DFT results

Calculations on Cd1 Pd2 Yb2 in P4/mbm with r2SCAN+rVV10 yield a formation energy per atom of -0.75 eV per atom.

With DFT (r2SCAN), we obtain for Rh3 Te4 in C2/m a formation energy per atom of -0.43 eV per atom.

Calculations on LiAc2Rh3 in R-3m with DFT (r2SCAN) yield a formation energy per atom of -0.47 eV per atom.

Calculations on As2 K2 Si1 in Ibam with r2SCAN+rVV10 yield a formation energy per atom of -0.58 eV per atom.

With DFT (r2SCAN), we obtain for Cu9 K2 S6 in Pmm2 a formation energy per atom of -0.48 eV per atom.

With DFT (r2SCAN), we obtain for ZrRhGe in Pnma a formation energy per atom of -1.00 eV per atom.

Calculations on CeRh3B in Pm-3m with DFT (r2SCAN) yield a formation energy per atom of -0.80 eV per atom.

With r2SCAN+rVV10, we obtain for BaIn2O4 in Pnma a formation energy per atom of -2.24 eV per atom.

With HSE06+D3, we obtain for Po1 Zn1 in F-43m a formation energy per atom of -0.27 eV per atom.

Calculations on Ca1 H1 Ni1 Si1 in Pnma with r2SCAN+rVV10 yield a formation energy per atom of -0.51 eV per atom.

With r2SCAN+rVV10, we obtain for Ba1 Ir2 P2 in I4/mmm a formation energy per atom of -0.97 eV per atom.

With r2SCAN+rVV10, we obtain for CsCu4Sb2 in P63/mmc a formation energy per atom of -0.16 eV per atom.

Calculations on Ba2 Rb2 Te3 in I2_13 with DFT (r2SCAN) yield a formation energy per atom of -1.68 eV per atom.

With r2SCAN+rVV10, we obtain for Li2 Nb2 Rh3 in I4/mmm a formation energy per atom of -0.29 eV per atom.

When O4 W1 Zn1 (P2/c) is measured, the formation enthalpy is -293 kcal/mol (298 K). With rev-vdW-DF2, we obtain for O4 W1 Zn1 in I-4 a formation energy per atom of -1.97 eV per atom.

With DFT (r2SCAN), we obtain for P1 Pb1 Pd5 in P4/mmm a formation energy per atom of -0.44 eV per atom.

With r2SCAN+rVV10, we obtain for C3 Co1 N3 in Fm-3m a formation energy per atom of 0.29 eV per atom.

With DFT (r2SCAN), we obtain for matlockite-type SrBrF a formation energy per atom of -3.39 eV per atom.

Calculations on NdPtSb in P63/mmc with DFT (r2SCAN) yield a formation energy per atom of -1.25 eV per atom.

As measured, WS2 (P63/mmc) has a formation enthalpy of -62 kcal/mol, or -0.896 eV/atom (298 K). Calculations on 2M-WS2 with r2SCAN+D4 yield a formation energy per atom of -0.74 eV per atom.

Calculations on B3 W1 in C2/m with DFT (r2SCAN) yield a formation energy per atom of -0.17 eV per atom.

Calculations on Au2 Pd1 Sc1 in I4/mmm with DFT (r2SCAN) yield a formation energy per atom of -0.76 eV per atom.

With DFT (r2SCAN), we obtain for O6 Sb1 Ti1 Tl1 in P312 a formation energy per atom of -1.91 eV per atom.

Calculations on C1 La4 O4 in R-3m with DFT (r2SCAN) yield a formation energy per atom of -2.75 eV per atom.